When LaPdAs (P63/mmc) is calculated with r2SCAN meta-GGA, the imaginary part of the interband dielectric function at 3 eV is 12 and the imaginary part of the interband dielectric function at 5 eV is 7.6. When AlSi2Zr2 (C2/c, No. 15) is calculated with r2SCAN meta-GGA, the imaginary part of the interband dielectric function at 3 eV is 19 and the imaginary part of the interband dielectric function at 5 eV is 13. We ran r2SCAN meta-GGA on TiNb2Rh (P4mm) and found that its imaginary part of the interband dielectric function at 0.5 eV is 103, its imaginary part of the interband dielectric function at 0.75 eV is 85, its imaginary part of the interband dielectric function at 1 eV is 66, its imaginary part of the interband dielectric function at 1.25 eV is 50, its imaginary part of the interband dielectric function at 1.5 eV is 37 and its imaginary part of the interband dielectric function at 2 eV is 25. We ran r2SCAN meta-GGA on Al3Au5Sr2 (Ibam, No. 72) and found that its imaginary part of the interband dielectric function at 3 eV is 5.6 and its imaginary part of the interband dielectric function at 5 eV is 4.5. When Zr2NiN (Cmcm) is calculated with r2SCAN meta-GGA, the imaginary part of the interband dielectric function at 0.5 eV is 36, the imaginary part of the interband dielectric function at 0.75 eV is 37, the imaginary part of the interband dielectric function at 1 eV is 26, the imaginary part of the interband dielectric function at 1.25 eV is 25, the imaginary part of the interband dielectric function at 1.5 eV is 19 and the imaginary part of the interband dielectric function at 2 eV is 15. When Al3CuHf2 (R-3m, No. 166) is calculated with r2SCAN meta-GGA, the imaginary part of the interband dielectric function at 3 eV is 15 and the imaginary part of the interband dielectric function at 5 eV is 9.6. We ran r2SCAN meta-GGA on Lu5Pb3 (P63/mcm, No. 193) and found that its imaginary part of the interband dielectric function at 3 eV is 16 and its imaginary part of the interband dielectric function at 5 eV is 9.2. We ran r2SCAN meta-GGA on Ca4PtAg (P4/mmm) and found that its imaginary part of the interband dielectric function at 0.5 eV is 24, its imaginary part of the interband dielectric function at 0.75 eV is 32, its imaginary part of the interband dielectric function at 1 eV is 25, its imaginary part of the interband dielectric function at 1.25 eV is 26, its imaginary part of the interband dielectric function at 1.5 eV is 26 and its imaginary part of the interband dielectric function at 2 eV is 12. When Sc2CuZn5 (Cmcm) is calculated with r2SCAN meta-GGA, the imaginary part of the interband dielectric function at 3 eV is 9.7 and the imaginary part of the interband dielectric function at 5 eV is 8.1. We ran r2SCAN meta-GGA on HfIr2Al3 (Pmc21) and found that its imaginary part of the interband dielectric function at 0.5 eV is 31, its imaginary part of the interband dielectric function at 0.75 eV is 25, its imaginary part of the interband dielectric function at 1 eV is 26, its imaginary part of the interband dielectric function at 1.25 eV is 22, its imaginary part of the interband dielectric function at 1.5 eV is 14 and its imaginary part of the interband dielectric function at 2 eV is 15. We ran r2SCAN+rVV10 on Bi2CaPt2 (P21/m, No. 11) and found that its imaginary part of the interband dielectric function at 3 eV is 13 and its imaginary part of the interband dielectric function at 5 eV is 7.1. We ran r2SCAN meta-GGA on InMg2Zn (P4/mmm, No. 123) and found that its imaginary part of the interband dielectric function at 3 eV is 6.2 and its imaginary part of the interband dielectric function at 5 eV is 1.2.